1. Ba2Cu4InGe3 (space group P-4m2): r²SCAN lightness (L*) 75, a* coordinate in CIELAB color space 4, colour coordinate b* 15, CIELAB chroma 15